Simulation summary

## nickeline (NiAs) in P63/mmc, +1% biaxial strain in the (10-10) plane
PET-OMat-S (machine-learned potential) results
lowest optical phonon at the zone centre (negative if imaginary): 118.7 cm⁻¹

## InGa₃As₃Bi in Amm2, at 1 GPa
DFT-PBEsol results
longest distance from Ga to its first shell of neighbours: 2.682 Å
change in volume: -1.672 %